BaCO3 (R3m, #160) was studied in hybrid DFT (HSE06), where its high-frequency dielectric constant equals 2.65, its lowest optical phonon frequency at Γ equals 138 cm-1 and its max. Gamma-point phonon frequency (incl. LO/TO splitting) equals 1574 cm-1.
Within hybrid DFT (HSE06), SrLaTiTaO4N2 (P2_1, #4) is found to have a high-frequency dielectric constant of 6.06, a lowest optical phonon frequency at Γ of 76 cm-1 and a max. Gamma-point phonon frequency (incl. LO/TO splitting) of 939 cm-1.
Within DFT (r2SCAN), ZrMo4O14 (P-1, #2) is found to have a high-frequency dielectric constant of 5.25.
Rb3KBa4Ti4Nb4O24 (Cm, #8) was studied in DFT (r2SCAN), where its high-frequency dielectric constant equals 4.99, its lowest optical phonon frequency at Γ equals 100 cm-1, its max. Gamma-point phonon frequency (incl. LO/TO splitting) equals 830 cm-1 and its mean polar phonon frequency equals 247 cm-1.
Within r2SCAN+U, NbVO5 (Cc, #9) is found to have a high-frequency dielectric constant of 4.75, a lowest optical phonon frequency at Γ of 67 cm-1 and a max. Gamma-point phonon frequency (incl. LO/TO splitting) of 1012 cm-1.
Within HSEsol, BaScHfSbSe6 (Pc, #7) is found to have a high-frequency dielectric constant of 8.89, a lowest optical phonon frequency at Γ of 35 cm-1 and a max. Gamma-point phonon frequency (incl. LO/TO splitting) of 279 cm-1.
Within DFT-PBEsol, NaAlO2 (P2_1/c, #14) is found to have a high-frequency dielectric constant of 2.67, a lowest optical phonon frequency at Γ of 82 cm-1, a max. Gamma-point phonon frequency (incl. LO/TO splitting) of 915 cm-1 and a polar coupling factor 1/ε(∞) − 1/ε(0) of 0.222.
Within DFT (r2SCAN), Rb3Sc(PO4)2 (P-3m1) is found to have a high-frequency dielectric constant of 2.80, a lowest optical phonon frequency at Γ of -21 cm-1 and a max. Gamma-point phonon frequency (incl. LO/TO splitting) of 1154 cm-1.